Calculated properties

Calculations on the gas-phase ion-pair formation e⁻ + LaCl2(NHtBu) → LaCl2⁻ + NHtBu⁺ (rearranged) + e⁻ with ωB97M-V//ωB97X-D3(BJ) (remark: not checked against measurements) yield a thermodynamic energy threshold E$_{thr}$ at 0 K of 7.72 eV.

With HSEsol, we obtain for a defect pair of lithium in an interstitial position and a lithium atom occupying a gallium lattice site in GaN (lowest-energy structure taken separately for each charge) (remark: not checked against measurements) an algebraically smallest eigenvalue of P$_{ij}$, the elastic dipole tensor, in the 0 charge state (positive if the crystal expands) of 3.9 eV, a median of the three elastic dipole tensor eigenvalues for the defect with charge 0 (positive when the crystal tends to expand) of 7.5 eV and a P$_1$ in the 0 charge state (elastic dipole principal values ordered P$_1$ ≥ P$_2$ ≥ P$_3$, positive for dilatation of the crystal) of 10.1 eV.